Simulation summary

C2H9N4O4P (space group Cc); DFT-HSE06; calculated direct band gap 6.50 eV; calculated band gap with SOC 6.50 eV
Rb2LiCrCl6 (space group P-3m1); DFT-HSE06; calculated direct band gap 4.20 eV